First-principles data

formula & system & method & remark & result \\
\hline
pristine Mo(110) & reaction Mo(PhEt)2 → Mo(PhEt)* + PhEt* (Mo(PhEt)2 = bis(ethylbenzene)molybdenum) at a full inhibitor layer of butanethiol (bound by BuSH → C4H9S* + ½ H2; 5.9 per nm²), in-plane cell area 1.54 nm² & r²SCAN+rVV10 & not checked against measurements; a structure isn't fully relaxed; a surface atom is drawn up, over an unknown barrier; the top may be a constrained point on the way into the layer & E$_{TS}$ − E(separated reactants) 9.25 eV; E$_{TS}$(inhibited) − E$_{TS}$(uninhibited), each at its best site 12.51 eV \\
Ti(N(CH$_{3}$)$_{2}$)2Cl$_{2}$* + Al(CH$_{3}$)$_{2}$* → Ti(N(CH$_{3}$)$_{2}$)2Cl* + Al(CH$_{3}$)$_{2}$Cl* on the Al-terminated Al$_{3}$Ti(110) surface & - & rev-vdW-DF2 & this method puts whole depositions too far uphill; an adsorbate has partly split & reaction energy at infinite separation of the adsorbed species 0.21 eV \\
am-In$_{2}$O$_{3}$ & O atom (bonded to 4 In; 2.65 Å from the defect) at an O vacancy holding one H (charge +1; as H on metal; the missing O was bonded to 4 In; nearest metals In at 2.0 Å, In at 2.1 Å, In at 2.4 Å, In at 2.4 Å and In at 3.7 Å) & LAK on r²SCAN geometries & such values missed their lab check; a learned potential made the glass & ¹⁷O quadrupolar coupling constant C_Q 1.28 MHz \\
gas-phase negative-ion formation process PtF + e⁻ → F + Pt⁻ & - & r²SCAN-D4//ωB97X-D3(BJ) & not checked against measurements & thermochemical onset at 0 K 1.53 eV \\